Computed values

r²SCAN+D4 predicts that 3R-molybdenum disulfide (R3m, no. 160) has a magnetization M of 0.00 μB per atom.
r²SCAN+rVV10, from the optical spectrum gives BaMgSnBi (I4/mmm, no. 139) a ħω_p (Drude) of 3.92 eV.